Formula	Symmetry	Case	Method	Theoretical energy band gap [eV]
CoRuSc2	P4/mmm	(110) slab, slab thickness = 4.4 Å	HSE06	0.0
BiIn2Te	Cmcm	(010) slab, slab thickness = 8.9 Å	HSE06	0.0
NiIrTiSc	F-43m	(110) slab, slab thickness = 10.9 Å	HSE06	0.0
Rh4Co	C2/m	(001) surface, 5.6 Å film	LDA	0.0
Rh3Pt	I4/mmm	(100) surface, 7.6 Å film	PBEsol	0.0
HfSc2P2	P4/mbm	(101) slab, slab thickness = 12.7 Å	PBEsol	0.0
RhCuCo2Hf4	P4/mmm	-	PBEsol	0.0
PdPt8	-	(110) surface slab, ~12 Å thick ({100} of the parent cubic lattice), outermost Pt replaced by Ni	PBEsol	0.0
MgHg2Zn2Te5	Imm2	(100) surface, 6.7 Å film	HSE06	1.7
NiCu8Ga6	R-3	(10-11) surface, 11.0 Å film	HSEsol	0.0
NbRu5Al4	P4/mmm	(101) surface, 8.9 Å film	r2SCAN	0.0
La2AgSi3	P-6m2	(11-20) surface, 6.3 Å film	r2SCAN+SOC	0.0